Compound & Case & Functional & Remark & Closest Nb···N contact distance [Å] & Average change in host bond vectors far from the dopant sites [Å] \\
\hline
a free-standing (100) film of 6 cation layers cut from polar orthorhombic (Pca21) ZrO2 & polar axis c, 1×2 cell, bare, doped with 1 Nb for Zr and 1 N for O per 51 Å² cell, dopants in the outermost cation layer & r²SCAN+rVV10 & not checked against measurements & 1.90 & 0.01 \\